DFT results

Within HSE06, an O vacancy defect near the interface of an amorphous SiO$_{2}$ film with a β-Ga$_{2}$O$_{3}$(010) substrate (3.7 Å from interface 1 on the β-Ga$_{2}$O$_{3}$ side, 3-fold Ga-coordinated site) (remark: one site in one model; a metastable level; this method missed its lab check; includes rebonding) is found to have a vertical level above valence band of β-Ga2O3 (charge +1 to 0) of 4.16 eV, a relaxation energy after the vertical transition (charge +1 to 0) of 1.34 eV, a vertical level above valence band of β-Ga2O3 (charge 0 to +1) of 0.85 eV, a relaxation energy after the vertical transition (charge 0 to +1) of 1.97 eV and a mass-weighted displacement ΔQ between the charge states (+1/0) of 9.3 amu^½ Å.